Calculated properties

Crystal  Symmetry  Theory  ε1 at 633 nm  Dielectric loss factor ε″ at 633 nm wavelength
ZnPt4Rh5  Pmmm  r²SCAN  -27  26